{"compound": "ordered Pb2Hf0.5Zr0.5SnO6", "space_group": "Amm2, #38", "method": "WC", "remark": "doubtful: it includes the strain energy of another functional's geometry", "formation energy referenced to the Pmm2 phases of Pb2HfSnO6 and Pb2ZrSnO6 [meV atom⁻¹]": 0.039}